tetragonal UPSe in #129 / DFT-r2SCAN / average interband contribution to Im(ε) in the 800–2500 nm range 19
tetragonal La₂TiIr₃P₄ in #115 / DFT-r2SCAN / average interband contribution to Im(ε) in the 800–2500 nm range 29
FeNi5Pt2 in I4/mmm / DFT-r2SCAN / average interband contribution to Im(ε) in the 800–2500 nm range 55
tetragonal PtCu₅Au₄ in #123 / DFT-r2SCAN / average interband contribution to Im(ε) in the 800–2500 nm range 28
monoclinic Mo₂Be₃B₂ in #12 / DFT-r2SCAN / average interband contribution to Im(ε) in the 800–2500 nm range 33
tetragonal YCo₂B₂ in #139 / DFT-r2SCAN / average interband contribution to Im(ε) in the 800–2500 nm range 22
tetragonal WRu₅Ga₄ in #123 / DFT-r2SCAN / average interband contribution to Im(ε) in the 800–2500 nm range 25
Y4SiPS2 in P2/m / DFT-r2SCAN / average interband contribution to Im(ε) in the 800–2500 nm range 3.2
orthorhombic Zr₆Co₂Ru in #71 / DFT-r2SCAN / average interband contribution to Im(ε) in the 800–2500 nm range 43
orthorhombic PdPtZn₃ in #63 / DFT-r2SCAN / average interband contribution to Im(ε) in the 800–2500 nm range 27
tetragonal Ti₂PtGa₂ in #127 / DFT-r2SCAN / average interband contribution to Im(ε) in the 800–2500 nm range 29
orthorhombic Ag₅Au₁₂Al₂ in #71 / DFT-r2SCAN / average interband contribution to Im(ε) in the 800–2500 nm range 44